Calculated properties

crystal  symmetry  method  remark  BaCaZr₂O₆–BaCaHf₂O₆ mixing energy (I4̄2m endmembers as reference) [meV/atom]
BaCaHfZrO6  I-4  MACE-MPA-0 (machine-learned potential)  doubtful: the cell and its end members may not have kept one structure  0.473